DFT results

Formula & System & Method & Remark & ¹¹⁵In NQCC (C_Q) [MHz] \\
\hline
amorphous indium gallium oxide with an atomic In:Ga ratio of 1:2 & In atom (bonded to 5 O; 3.68 Å from the defect) at interstitial H (charge -1; as H on metal; nearest metals Ga at 1.7 Å, Ga at 1.9 Å, In at 3.3 Å, Ga at 3.4 Å and Ga at 3.4 Å) & LAK on r2SCAN geometries & such values missed their lab check, which had only other elements; a learned potential made the glass; usually not the lowest form at this charge & 242 \\